Calculated properties

Crystal & Case & Functional & Remark & Harmonic wavenumber [cm-1] \\
\hline
hydroxylated α-cristobalite SiO$_{2}$(101) (single silanols, 4.9 OH/nm²) & band of the O-H stretch of hydrogen-bonded OH bonded to Si (one mode per cell) at the reacting site after the step O-HfCl(OH)2* + H2O → O-Hf(OH)3* + HCl (earlier: HfCl4 binds at O-H and loses Cl as HCl, then H2O replaces the grafted group's Cl with OH, releasing HCl (twice)), 1.6 nm² cell & GGA-PBEsol & such values missed their lab check in r2SCAN+rVV10; the product may have lower forms & 3055 \\